Calculated properties

Compound & Space group & Functional & Result \\
\hline
Zr2N2Te & #62 & HSE & theoretical Eg (direct) 1.39 eV; bandgap calculated with spin–orbit coupling (SOC) 0.62 eV \\
LiMg2Zn3Be3ScSe10 & #6 & HSE & theoretical Eg (direct) 2.54 eV \\